Calculated properties

Formula & Space group & System & Functional & Remark & Result \\
\hline
cyclo[C(CH$_{3}$)CH$_{2}$CH$_{2}$CH$_{2}$CH$_{2}$] adsorbed on Al-terminated D0₂₃-ZrAl$_{3}$(110) & - & - & rev-vdW-DF2 & - & q$_{ads}$ (Bader) -0.76 e; work-function difference between the surface with and without the adsorbate, one adsorbate per 1.47 nm² -0.02 eV; maximum harmonic vibrational wavenumber of the adsorbate 2992 cm⁻¹ \\
GaAs & - & Ag-for-Ga substitution, charge -1, spin 1/2, about C1 symmetry, nucleus: Ga with 4 As at 2.43 to 2.47 Å, 2.43 Å from the atom with the most spin & HSE06 & sensitive to the k-mesh; the isotropic part lacks core polarization & ⁶⁹Ga principal hyperfine coupling constant (smallest in magnitude) -29.4 MHz; gallium-69 hyperfine parameter along the principal axis of second-strongest coupling -35.6 MHz; ⁶⁹Ga A-tensor eigenvalue of largest magnitude -37.6 MHz \\
bixbyite In$_{2}$O$_{3}$ & Ia$\bar{3}$ & Ge-for-In substitution next to a Zn-for-In substitution, charge +1, spin 1/2, on the In site with 6 O at a mean 2.18 Å and the In site with 6 O at a mean 2.19 Å, about C1 symmetry, nucleus: In with 6 O at 2.11 to 2.27 Å, 2.27 Å from the atom with the most spin & HSE06 & a lower, rearranged state exists & indium-115 quadrupole coupling constant eQV_zz/h 169 MHz; η 0.58; Voronoi spin population of the atom -0.005 electrons; net s-electron spin within the atom's projector augmented-wave sphere -0.003 electrons; local p-channel spin population (PAW-sphere projection) -0.004 electrons \\
amorphous In-Ga oxide (In:Ga = 3:1) & - & Ga atom (with a share of the trapped electrons; neighbours O at 1.85, 1.88 and 1.95 Å; nearest metal In at 2.96 Å; 3.04 Å from the defect) at interstitial H (charge -1; as a hydroxyl; nearest metals Ga at 2.3 Å, In at 2.6 Å, In at 2.8 Å, Ga at 3.0 Å and In at 3.3 Å) & HSE06 on r2SCAN geometries & such values missed their lab check; a learned potential made the glass; the structure isn't a minimum in HSE06; it may ionize in a larger cell; metals trap two of the electrons, and in HSE06 such forms are almost never as stable as charge +1; includes a lasting rearrangement of the glass & NQCC C_Q for Ga-71 15.3 MHz; quadrupole asymmetry parameter η 0.66 \\
In-Zn-O in the amorphous phase (In:Zn at. ratio 2:1) & - & O atom (neighbours In at 2.16 Å (which has 5 O), In at 2.16 Å (6 O), In at 2.22 Å (5 O), In at 2.41 Å (6 O); 2.7 Å from the defect) at interstitial H (charge -1; as H on metal; nearest metals In at 1.9 Å, In at 1.9 Å, In at 2.5 Å, In at 3.1 Å and In at 3.4 Å) & r2SCAN & such values missed their lab check; a learned potential made the glass; the structure isn't a minimum in HSE06; usually not the lowest form at this charge; includes a lasting rearrangement of the glass & oxygen-17 quadrupolar coupling C_Q 3.14 MHz; quadrupole asymmetry parameter η 0.54 \\
aqueous cleavage of the Si-H bond of SiH-H on an edge of a ten-atom cage cut from silicon and capped with H, as on a (100) face (a cluster model of silicon) by F⁻ with NH4⁺ & - & adduct-free direct pathway, 1 M etchant as a preformed complex, 3 added explicit waters & ωB97M-V/C-PCM//B3LYP-D4 & this method missed its lab check & Gibbs free energy of the reactant complex relative to the separated reactants at 25 °C 38.4 kJ/mol; ΔG$_{TS}$ relative to the free reactants at 25 °C (Si–F formed, Si–H broken, H transferred) 102.0 kJ/mol; G(product complex) − G(separated reactants) at 25 °C -17.6 kJ/mol \\
MgO & - & F-for-O substitution next to a F-for-O substitution, charge +1, spin 1/2, about D2h symmetry, nucleus: O with 6 Mg at 2.09 to 2.10 Å, 4.66 Å from the atom with the most spin, mean of 8 alike & PBEsol on HSE06 geometries & this charge is never the stable one & ¹⁷O Fermi contact term -15.9 MHz; A$_{dip}$(¹⁷O) (A∥ = A$_{iso}$ + 2A_dip) -0.09 MHz; oxygen-17 quadrupole coupling constant (QCC) 0.04 MHz; Voronoi spin population of the atom 0.003 electrons \\
AlHCl adsorbed on η2-CuAl(001) terminated by Al and Cu (axes b < c < a) & - & - & optB88-vdW//rev-vdW-DF2 & the same calculation in rev-vdW-DF2 missed its lab check & formation energy referenced to solid aluminum and HCl gas -2.14 eV \\
Ga-Zn-O in the amorphous phase (Ga:Zn at. ratio 1:5) & - & Zn atom (bonded to 4 O; 3.56 Å from the defect) at interstitial H (charge -1; as H on metal; nearest metals Zn at 1.6 Å, Zn at 1.7 Å, Zn at 2.7 Å, Zn at 2.9 Å and Zn at 3.0 Å) & r2SCAN & such values missed their lab check; a learned potential made the glass; usually not the lowest form at this charge; includes a lasting rearrangement of the glass; the sign means little, as η is near 1 & ⁶⁷Zn quadrupolar coupling constant C_Q -14.9 MHz; quadrupole asymmetry parameter η 0.98 \\
Si$_{2}$H$_{6}$ on F/Mo(110) at an F precoverage of 7.1 atoms/nm² & - & lateral cell area: 1.12 nm² & rev-vdW-DF2 & this method missed its lab check on clean surfaces; the layer rearranges into a higher form than its reference, and a lower one may exist; an adsorbate has partly split; an adsorbed state may be short-lived; it may split as it lands & E$_{ad}$ (negative = bound) -3.55 eV \\
amorphous In-Ga-Zn-O (In:Ga:Zn = 2:1:3) & - & O atom (bonded to 2 In and 2 Zn; 3.53 Å from the defect) at an O vacancy holding two H (charge +2; as one H on metal and a hydroxyl; the missing O was bonded to 3 In and 1 Zn; nearest metals In at 2.1 Å, In at 2.1 Å, Zn at 2.5 Å, In at 2.6 Å and Zn at 3.2 Å) & HSE06 on r2SCAN geometries & such values missed their lab check; a learned potential made the glass & oxygen-17 quadrupolar coupling C_Q 3.67 MHz \\
rutile (TiO$_{2}$) & - & Ir-for-Ti substitution, overall spin moment 2 μB when the defect charge is +1, 1 μB when it is 0 & r2SCAN & depends on the cell's size; the host also self-traps holes; such barriers missed their lab check, and real ones can be far lower & E$_{b}$,p (classical, CC diagram, q = 0 before capture) 0.07 eV; nonradiative hole capture barrier in the Marcus approximation, charge state 0 before capture 0.08 eV \\
(101)-oriented alpha-cristobalite SiO$_{2}$ with 4.9 Q3 Si-OH surface sites per nm² & - & band of the bend of CH bonded to two C and Hf (the 5th highest in wavenumber of 6 such; 4 modes per cell) at the reacting site after the step O-H* + HfCp2Me2 → O-Hf(C5H5)2Me* + CH4, A$_{cell}$ = 1.6 nm² & PBEsol & such values missed their lab check in r2SCAN+rVV10; the product may have lower forms & mean harmonic wavenumber weighted by IR intensity 901 cm⁻¹ \\
diffusion of the pair of substitutional O and a vacancy on N sites along the Σ17 (410)[001] symmetric tilt grain boundary in rock-salt TiN & - & - & RPBE & not checked against measurements & migration energy barrier in the [001] direction 2.44 eV; migration energy barrier in the [1$\bar{4}$0] direction 2.88 eV; minimum migration barrier over directions, relative to the bulk value -0.57 eV; migration barrier in the easiest direction minus the bulk's, plus the segregation energy -0.65 eV \\
reaction SiH$_{3}$CH$_{3}$* → CH$_{3}$* + SiH$_{3}$* on Si-terminated CoSi$_{2}$(111) precovered with 6.3 CH$_{2}$CHCH$_{2}$ per nm² & - & lateral cell area: 1.12 nm² & optB88-vdW//rev-vdW-DF2 & not checked against measurements; the surface itself rearranges; the layer rearranges into a higher form than its reference, and a lower one may exist; the search may have missed a lower arrangement of the layer & energy of reaction with all species adsorbed separately 0.77 eV \\
amorphous In-Ga-Zn oxide (In:Ga:Zn = 2:3:1) & - & O atom (neighbours Ga at 1.86 Å (which has 4 O), In at 2.05 Å (5 O), Ga at 2.23 Å (5 O)), defect-free, quenched sample 6 & LAK ΔSCF on r2SCAN geometries & not checked against measurements; a learned potential made the glass & XPS chemical shift ΔE$_{b}$ of the O 1s level relative to its mean in the defect-free film 0.13 eV \\
Ir & Fm-3m & randomly placed W atoms on Ir sites, 2.9 per 100 lattice sites & PBEsol & - & typical spacing from one tungsten atom to the closest other tungsten atom 4.50 angstrom; typical distance d(W–Ir) to the closest Ir atom 2.67 angstrom; typical spacing from one iridium atom to the closest other iridium atom 2.69 angstrom \\
4H-SiC & P63mc & interstitial Ru, 4H polytype, charge -1, spin 1/2, about C1 symmetry, nucleus: Si with 4 C at 1.86 to 2.00 Å and 1 Ru at 2.29 Å, 2.29 Å from the atom with the most spin & HSE06 & the isotropic part lacks core polarization & isotropic hyperfine constant a(²⁹Si) 13.8 MHz; silicon-29 dipolar hyperfine coupling constant (A∥ − A$_{iso}$)/2 -0.56 MHz \\
the reaction MoNF5* + H* → MoNF4* + HF* on Mo/N-terminated β-Mo2N(001) & - & - & optB88-vdW//rev-vdW-DF2 & the same calculation in rev-vdW-DF2 missed its lab check; the program warned about an electronic state; the path's real top is probably higher; only an estimate, as no saddle converged & activation energy relative to the separately adsorbed reactants 1.34 eV \\
thermal ALD of MoSi2 on Si-terminated hexagonal MoSi2(10-11) from Mo(N(CH3)2)4, then SiH3N(CH3)2 & - & doses: 10 Pa for 2 s then 100 Pa for 10 s, with 5 s purges & a mean-field microkinetic model on r2SCAN+rVV10//rev-vdW-DF2 (worse than guessing on published processes) & this model missed its lab check; growth from the precursor alone may be false; the model has no sink for the precursor's carbon, so any that stays limits growth; saturation is unsure, as dense layers rebuild the surface; unlimited, CVD-like growth from an endless supply of gas, off the film's composition & net areal density of Mo atoms added per cycle at 100 °C 7.3 atoms/nm²; net areal density of Si atoms added per cycle at 100 °C 6.6 atoms/nm²; net areal density of Mo atoms added per cycle at 200 °C 1800 atoms/nm²; net areal density of Si atoms added per cycle at 200 °C 1300 atoms/nm²; net areal density of Mo atoms added per cycle at 300 °C 53000 atoms/nm²; net areal density of Si atoms added per cycle at 300 °C 300 atoms/nm² \\
sinoite (Si$_{2}$N$_{2}$O) & - & P-for-Si substitution, overall spin moment 1 μB when the defect charge is 0, 0 μB when it is -1 & HISS & one charge is never the lowest (negative U); it has rearranged away from the named sites; such values missed their lab check & E$_{rel}$ (q = 0, from the q = -1 geometry) 2.72 eV; E$_{rel}$ (q = -1, from the q = 0 geometry) 2.76 eV \\
amorphous Zr2Al2O7 & - & one Ar atom, at one cell's bottleneck, in a ring of 2 Al, 3 Zr and 5 O atoms, centred 1.29 Å from the nearest atom of the undisturbed glass, closest contact Ar to O 2.43 Å & transition-state theory on r2SCAN+rVV10 & not checked against measurements; a learned potential made the glass; bonds of the glass change; a lower path may be missing; uncertain by an order of magnitude or more; a real film may be far more permeable & log10 P at 25 °C for that cell (dilute-gas permeability P in mol/(m·s·Pa)) -111.1; log10 P at 200 °C for that cell (dilute-gas permeability P in mol/(m·s·Pa)) -75.4; log10 P at 400 °C for that cell (dilute-gas permeability P in mol/(m·s·Pa)) -57.3 \\
Ti-site Bi in amorphous Ti$_{42}$Si$_{8}$N$_{50}$ & - & site average & RPBE on r2SCAN geometries & not checked against measurements; a learned potential made the glass; some hops don't start from their lowest state; sites were chosen for an easy hop of the host's atom & migration energy for exchange with a neighbouring Ti vacancy 0.41 eV \\
amorphous In-Ga-Zn-O (In:Ga:Zn = 4:1:1) & - & O atom (bonded to 4 In at 2.06 to 2.25 Å), quenched sample no. 6, free of defects & HSE06 on r2SCAN geometries & such values missed their lab check; a learned potential made the glass & oxygen-17 quadrupolar coupling C_Q 2.34 MHz \\